DFT-r2SCAN run on cubic gallium monoarsenide, complex formed by Si replacing As and an As-site vacancy (Si_As–V_As), net charge 0 e (remark: such values missed their lab check, which had only other elements; one k-point can split like atoms by about 0.3 eV) finished: initial-state chemical shift of the gallium 2p binding energy for one atom 4.2 Å from the centre of the defect, referenced to the perfect lattice = -0.34 eV
DFT-r2SCAN run on wurtzite gallium mononitride (space group P6_3mc, hexagonal), complex formed by F replacing N and Ge replacing Ga (F_N–Ge_Ga), net charge +1 e (remark: such values missed their lab check, which had only other elements) finished: initial-state chemical shift of the gallium 2p binding energy for one atom 2.3 Å from the centre of the defect, referenced to the perfect lattice = 1.02 eV, initial-state Ga 2p core-level binding-energy shift relative to the perfect crystal (single atom 2.4 Å from the defect center, lower value of the 2 inequivalent sites at that distance) = 0.98 eV, Ga 2p BE(defective) − BE(pristine), initial state only, single atom, higher-valued of 2 kinds of site at 2.4 Å from the defect centre = 1.04 eV, initial-state chemical shift of the gallium 2p binding energy for one atom 3.1 Å from the centre of the defect, referenced to the perfect lattice = 0.48 eV, average change in gallium 2p binding energy from its perfect-crystal value for 3 atoms 4.2 Å from the defect center (initial-state approximation) = 0.34 eV
DFT-r2SCAN run on monoclinic gallium sesquioxide, complex formed by C replacing O and an O-site vacancy (C_O–V_O), +2 charge state, on two oxygen sites, the first with 4 gallium neighbors at 1.87–2.08 Å, the second with 3 at 1.84–1.94 Å (remark: such values missed their lab check, which had only other elements) finished: initial-state chemical shift of the gallium 2p binding energy for one atom 1.7 Å from the centre of the defect, referenced to the perfect lattice = 0.71 eV, initial-state chemical shift of the gallium 2p binding energy for one atom 2.4 Å from the centre of the defect, referenced to the perfect lattice = 0.36 eV, initial-state chemical shift of the gallium 2p binding energy for one atom 2.7 Å from the centre of the defect, referenced to the perfect lattice = 1.44 eV, initial-state chemical shift of the gallium 2p binding energy for one atom 2.8 Å from the centre of the defect, referenced to the perfect lattice = 0.95 eV, initial-state chemical shift of the gallium 2p binding energy for one atom 3.0 Å from the centre of the defect, referenced to the perfect lattice = 0.90 eV, initial-state chemical shift of the gallium 2p binding energy for one atom 3.2 Å from the centre of the defect, referenced to the perfect lattice = 0.38 eV
DFT-r2SCAN run on CuAu-I ordered In0.5Ga0.5As, Si replacing Ga (Si_Ga), +1 charge state, (001) monolayer superlattice of In and Ga planes approximating the largely random alloy (remark: such values missed their lab check, which had only other elements; one k-point can split like atoms by about 0.3 eV) finished: average change in gallium 2p binding energy from its perfect-crystal value for 4 atoms 4.1 Å from the defect center (initial-state approximation) = 0.30 eV, average change in indium 3d binding energy from its perfect-crystal value for 7 atoms 4.2 Å from the defect center (initial-state approximation) = 0.27 eV
DFT-r2SCAN run on zinc-blende gallium monophosphide (space group F-43m, cubic), P-site vacancy (V_P), net charge -1 e (remark: such values missed their lab check, which had only other elements) finished: initial-state Ga 2p core-level binding energy shift relative to the pristine crystal, averaged over 3 atoms at 2.0 Å from the defect center (lower value of 2 inequivalent site types at that distance) = 0.07 eV, Ga 2p BE(defective) − BE(pristine), initial state only, single atom, higher-valued of 2 kinds of site at 2.0 Å from the defect centre = 0.13 eV, average change in phosphorus 2p binding energy from its perfect-crystal value for 4 atoms 3.6 Å from the defect center (initial-state approximation) = -0.19 eV, average change in phosphorus 2p binding energy from its perfect-crystal value for 8 atoms 3.9 Å from the defect center (initial-state approximation) = -0.38 eV, average change in gallium 2p binding energy from its perfect-crystal value for 4 atoms 4.6 Å from the defect center (initial-state approximation) = -0.40 eV
DFT-r2SCAN run on monoclinic indium gallium zinc oxide (space group P2/m, monoclinic), complex formed by antisite Ga on the Zn sublattice and Li replacing Zn (Ga_Zn–Li_Zn), row-ordered Ga/Zn, charge state 0 (remark: such values missed their lab check, which had only other elements) finished: initial-state chemical shift of the gallium 2p binding energy for one atom 1.6 Å from the centre of the defect, referenced to the perfect lattice = 0.18 eV, initial-state Ga 2p core-level binding energy shift relative to the pristine crystal, averaged over 2 atoms at 2.8 Å from the defect center (lower value of 2 inequivalent site types at that distance) = -0.04 eV, initial-state ΔE_B(Ga 2p) w.r.t. perfect crystal (avg. of 2 atoms at r = 2.8 Å from defect center, higher-valued of 2 site types at this r) = 0.15 eV, average change in zinc 2p binding energy from its perfect-crystal value for 2 atoms 3.6 Å from the defect center (initial-state approximation) = -0.05 eV